DFT results

crystal, symmetry, case, experimental value, functional, result
Y3Ni3Zn2N2, R-3m, -, -, PET-OMat-S (machine-learned potential), lowest optical phonon at the zone centre (negative if imaginary) -58.82 cm⁻¹
CdZnSeTe, R3m, -, -, LDA, lowest optical phonon at the zone centre (negative if imaginary) 32.86 cm⁻¹
Hf2VSi2, P4/mbm, -, -, PET-OMat-S (machine-learned potential), lowest optical phonon at the zone centre (negative if imaginary) 72.20 cm⁻¹
Hf2Nb2WC5, R3m, -, -, PBEsol, lowest optical phonon at the zone centre (negative if imaginary) 80.94 cm⁻¹
LaAuPb, P6_3mc, -, -, SevenNet-l3i5 (machine-learned potential), lowest optical phonon at the zone centre (negative if imaginary) 48.27 cm⁻¹
In2Pb, Fm-3m, -, -, r2SCAN, lowest optical phonon at the zone centre (negative if imaginary) 77.76 cm⁻¹
Ti3CoBi, P21/m, -, -, PBEsol, lowest optical phonon at the zone centre (negative if imaginary) 56.37 cm⁻¹
Cs2UO4, I4/mmm, "+2.25% biaxial strain in the (001) plane, other dimensions held", -, r2SCAN, lowest optical phonon at the zone centre (negative if imaginary) 63.31 cm⁻¹; mean electronic relative permittivity 3.716; long-wavelength refractive index (mean over directions) 1.928; birefringence (extraordinary less ordinary index) -0.236
K2AgF3, P-3m1, -, -, WC, lowest optical phonon at the zone centre (negative if imaginary) 78.64 cm⁻¹
LuAuAg, I4mm, -, -, PBEsol, lowest optical phonon at the zone centre (negative if imaginary) 101.8 cm⁻¹
Li3PO4, Pnma, "(010) biaxial strain, ε∥ = +3%, ε⊥ = 0", -, PBEsol, lowest optical phonon at the zone centre (negative if imaginary) 88.52 cm⁻¹
AuCuCoSn, Ama2, -, -, PET-OMat-S (machine-learned potential), lowest optical phonon at the zone centre (negative if imaginary) 38.71 cm⁻¹
Al4Te3O3, Cm, -, -, MACE-MPA-0 (machine-learned potential), lowest optical phonon at the zone centre (negative if imaginary) 47.00 cm⁻¹
GdCoGe3, I4mm, -, -, HSE06, lowest optical phonon at the zone centre (negative if imaginary) 95.21 cm⁻¹
Co4Pt5Cu, P4/mmm, -, -, EAM (force field), lowest optical phonon at the zone centre (negative if imaginary) 42.04 cm⁻¹
ordered MgS0.25Te0.75, P3m1, -, -, PET-OMat-S (machine-learned potential), lowest optical phonon at the zone centre (negative if imaginary) 28.74 cm⁻¹
ordered AlP0.75As0.25, R3m, -, -, LDA, lowest optical phonon at the zone centre (negative if imaginary) 70.13 cm⁻¹
OsO2F4, P6_1, +0.5% (0001) biaxial strain, -, PET-OMAD-S+D3(BJ) (machine-learned potential), lowest optical phonon at the zone centre (negative if imaginary) 10.70 cm⁻¹
LiNO3, R-3c, +1% [1-100] uniaxial strain, "unstrained LiNO3 (trigonal, R-3c): refractive index 1.435 (at 589 nm, least principal value)", PBEsol, lowest optical phonon at the zone centre (negative if imaginary) 128.2 cm⁻¹; mean electronic relative permittivity 2.707; long-wavelength refractive index (mean over directions) 1.645
Cs2GeI4, I4/mmm, -, -, PET-OMAD-S (machine-learned potential), lowest optical phonon at the zone centre (negative if imaginary) 16.01 cm⁻¹
FeNi5, Cmmm, -, -, EAM (force field), lowest optical phonon at the zone centre (negative if imaginary) 186.3 cm⁻¹
ordered Hf1.5Zr0.5P2O, Amm2, -, -, MACE-MPA-0 (machine-learned potential), lowest optical phonon at the zone centre (negative if imaginary) -58.14 cm⁻¹
Sb4TeSe3Cl4, P3m1, -, -, PET-OMAD-S+D3(BJ) (machine-learned potential), lowest optical phonon at the zone centre (negative if imaginary) 56.25 cm⁻¹
Ir6Pt, C2/m, -, -, HSE06, lowest optical phonon at the zone centre (negative if imaginary) 126.6 cm⁻¹